Formula; Space group; Method; Mean atomic volume [Å³ per atom]
Hf₃NbB₄; Amm2; DFT (r2SCAN); 12.5
Tb₃NTe₃; P2₁/c; r2SCAN+rVV10; 28.2
SrAgAu₂In; I-4m2; DFT (r2SCAN); 23.7
Ba3P; R-3m; r2SCAN+rVV10; 53.9
Fe₅ZnGa₂; I4/mmm; DFT (r2SCAN); 12.5
ordered Ba₀.₅Sr₀.₅Cu₂V₂O₈; I-42d; DFT (r2SCAN); 12.6
TlNiCrS₃; P2₁/m; DFT (r2SCAN); 20.6
Cs2YScSe4; P-3m1; r2SCAN+rVV10; 30.3